Crystal, Space group, Theory, Remark, PbO–BaO mixing energy (Pbcm endmembers as reference) [meV per atom]
BaPbO2, Pmc21, vdW-DF-C09, doubtful: it includes the strain energy of another functional's geometry, -52.22
Ba3PbO4, #38, WC, doubtful: it includes the strain energy of another functional's geometry, -34.15